Computed values

Q: What does r2SCAN meta-GGA give for TaZrSi2 (space group Pmmm)?
A: The average DOS within approximately ±0.2 eV of the Fermi level is 0.482 states/eV per atom and the Fermi velocity averaged over the Fermi surface is 6.198 10⁵ m/s.

Task: estimate the r²SCAN+rVV10 result for GaHg2 (space group P-62m).
Answer: average DOS within approximately ±0.2 eV of the Fermi level 0.367 states/eV per atom

Q: What does rSCAN give for B2 LaAg?
A: The average DOS within approximately ±0.2 eV of the Fermi level is 0.872 states/eV per atom and the Fermi velocity averaged over the Fermi surface is 5.272 10⁵ m/s.

Q: What does DFT (PBE) give for TiCsSSe (space group Pmm2)?
A: The average DOS within approximately ±0.2 eV of the Fermi level is 0.607 states/eV per atom, the Fermi velocity averaged over the Fermi surface is 1.344 10⁵ m/s, the spin polarisation near the Fermi level is 90.25 % and the largest local spin magnetic moment μ_spin is 1.160 μB.